At the HSE06 level, Li_i in 4H-carborundum (remark: a lower state may be missing; this method missed its lab check) shows a maximum stable charge state, q_max of 1 e and a lowest charge state that is stable of 0.00 e.